crystal  space group  system  functional  remark  result  experimental value
HfZrVTe$_6$  P3m1  +4.5% uniaxial strain along [1-100], other dimensions held  PBE  -  density of states within about 0.2 eV of the Fermi level 0.476 states/eV per atom; spin polarisation near the Fermi level 41.71 %; largest spin moment on one atom 2.021 μB  -
Ta$_3$W$_4$  R3  -  PBE  -  density of states within about 0.2 eV of the Fermi level 0.645 states/eV per atom  -
GeSi$_3$  R-3m  -  LDA  -  density of states within about 0.2 eV of the Fermi level 0.440 states/eV per atom; mean Fermi velocity 8.215 10⁵ m/s  -
FeCr2S2Se2  C2/m  +1.6% biaxial strain in the (001) plane  revPBE  -  density of states within about 0.2 eV of the Fermi level 0.525 states/eV per atom; spin polarisation near the Fermi level 87.42 %; largest spin moment on one atom 3.139 μB  -
TaWCo6  P4/mmm  -1.2% biaxial strain in the (001) plane  PBE  -  density of states within about 0.2 eV of the Fermi level 0.888 states/eV per atom  -
SnBi  R-3m  -  PBEsol  -  density of states within about 0.2 eV of the Fermi level 0.606 states/eV per atom; mean Fermi velocity 11.47 10⁵ m/s  -
CSi$_3$  Cmcm  -  r2SCAN  -  density of states within about 0.2 eV of the Fermi level 0.078 states/eV per atom; shear modulus (Hill average) 98.20 GPa; Young's modulus (Hill average) 236.7 GPa; Poisson's ratio (Hill average) 0.205; Vickers hardness (empirical estimate) 14.83 GPa; longitudinal speed of sound in a polycrystal 9.922 km/s  -
rock-salt NiO  -  -1.6% biaxial strain in the (110) plane  LDA  not the ground state  density of states within about 0.2 eV of the Fermi level 0.986 states/eV per atom; mean Fermi velocity 3.999 10⁵ m/s; largest spin moment on one atom 0.000 μB  unstrained NiO (Fm-3m): ordered moment 1.8 μB (for Ni, neutron diffraction)
Pd$_3$Hg  I4/mmm  -  PBEsol  -  density of states within about 0.2 eV of the Fermi level 0.869 states/eV per atom; mean Fermi velocity 3.165 10⁵ m/s  -
Ba$_2$TiRuO$_6$  P4/mmm  -  r2SCAN  -  density of states within about 0.2 eV of the Fermi level 0.135 states/eV per atom; spin polarisation near the Fermi level -83.53 %; largest spin moment on one atom 1.123 μB  -
YPt$_3$B  Pm-3m  on the lattice of YRh3B  PBE  -  density of states within about 0.2 eV of the Fermi level 0.566 states/eV per atom  -
PtSn4  Ccce  -  AM05  -  density of states within about 0.2 eV of the Fermi level 0.347 states/eV per atom  -
TiMo  Cmmm  -2.4% uniaxial strain along [010], other dimensions held  PBE  -  density of states within about 0.2 eV of the Fermi level 1.245 states/eV per atom; mean Fermi velocity 4.372 10⁵ m/s; energy relative to the unstrained cell 8.365 meV/atom; uniaxial stress, positive in tension -6.230 GPa  -
NbWS$_4$  P-6m2  on the lattice of NbWSe4  PBE  -  density of states within about 0.2 eV of the Fermi level 0.511 states/eV per atom  -
Ti2HfMoC4  P2/m  -  r2SCAN  -  density of states within about 0.2 eV of the Fermi level 0.365 states/eV per atom  -
beta-tin Si  I4$_1$/amd  -  r2SCAN  -  density of states within about 0.2 eV of the Fermi level 0.328 states/eV per atom; mean Fermi velocity 13.43 10⁵ m/s  -
FePtPd6  P4/mmm  -  BLYP  -  density of states within about 0.2 eV of the Fermi level 1.078 states/eV per atom; spin polarisation near the Fermi level -29.32 %; largest spin moment on one atom 3.220 μB  -
Sc$_4$COCl$_4$  -  two-dimensional crystal  PBEsol  -  density of states within about 0.2 eV of the Fermi level 0.297 states/eV per atom  -
PbGeCTe  P3m1  on the lattice of PbGeCSe  rev-vdW-DF2  -  density of states within about 0.2 eV of the Fermi level 0.233 states/eV per atom; mean Fermi velocity 12.22 10⁵ m/s  -
Fe$_2$CoNi  P4/mmm  +0.5% biaxial strain in the (100) plane  PBEsol  -  density of states within about 0.2 eV of the Fermi level 1.189 states/eV per atom; mean Fermi velocity 2.302 10⁵ m/s; spin polarisation near the Fermi level -76.06 %; largest spin moment on one atom 2.663 μB; energy relative to the unstrained cell 0.034 meV/atom; mean in-plane stress, positive in tension 0.034 GPa  -
bcc Cr  -  -  optB88-vdW  doubtful  density of states within about 0.2 eV of the Fermi level 0.699 states/eV per atom; mean Fermi velocity 5.359 10⁵ m/s; shear modulus (Hill average) 137.3 GPa; Young's modulus (Hill average) 353.3 GPa; elastic constant C11 521.3 GPa; elastic constant C12 152.5 GPa  shear modulus 115 GPa (polycrystal, 298 K), Young's modulus 279 GPa (bcc), C11 350 GPa (single crystal, 293 K), C12 67.8 GPa (single crystal, 293 K)
rock-salt NbC  -  -1.5% biaxial strain in the (111) plane  PBE  -  density of states within about 0.2 eV of the Fermi level 0.365 states/eV per atom; mean Fermi velocity 8.053 10⁵ m/s; energy relative to the unstrained cell 9.325 meV/atom; mean in-plane stress, positive in tension -8.957 GPa  -
Cd2SeTe  C2/m  -  LDA  -  density of states within about 0.2 eV of the Fermi level 0.261 states/eV per atom  -
InTe  Fm-3m  -  LDA (VWN)  -  density of states within about 0.2 eV of the Fermi level 0.496 states/eV per atom; mean Fermi velocity 9.431 10⁵ m/s  -